crystal  system  theory  remark  reaction energy for N doping by NH3 with H2O given off [eV per N]
t-HfO2 (101) slab in vacuum (P42/nmc, 6 cation layers)  indexed on a 3.6 × 3.6 × 5.2 Å cell, with 2 H2O taken up on each face, doped with 2 N for O and 1 O vacancy per 45 Å² cell, dopants in the outermost cation layer at the face with the lower vacuum level before doping  PBEsol on r2SCAN+rVV10 geometries  not checked against measurements; the doped film is only metastable  1.392